First-principles data

initially clean asymmetric-dimer Ge(100)-p(2×2) with O added to a coverage of 6.3 × 10¹⁴ atoms/cm², recoil ejection of GeO from the surface, kick along the outward normal to the group GeO as a whole with ligands that it shared with its neighbours, which has 1 Ge-O and 1 O-Ge bonds to the surface and whose Ge is outermost, 1.28 nm² cell at 0 K by r2SCAN molecular dynamics (remark: not checked against measurements) -> estimated outward kinetic energy of the ejected GeO after a recoil of 7.037 eV 0.19 eV, estimated outward kinetic energy of the ejected GeO after a recoil of 8.354 eV 1.81 eV